Calculated properties

BaMg2Si in P4/nmm | r2SCAN | bare Drude plasma energy: 2.56 eV | lowest of the three principal unscreened plasma energies: 1.11 eV | lowest-energy plasmon: 11.03 eV | opaque-surface solar absorptance α_sol: 50 % | daylight transmittance of a 10 nm film: 21 % | hyperbolic bandwidth: 0.07 eV
HfZnGa in P6_3/mmc | r2SCAN | bare Drude plasma energy: 4.39 eV | lowest of the three principal unscreened plasma energies: 3.36 eV | lowest-energy plasmon: 16.33 eV | opaque-surface solar absorptance α_sol: 48 % | daylight transmittance of a 10 nm film: 25 % | hyperbolic bandwidth: 0.00 eV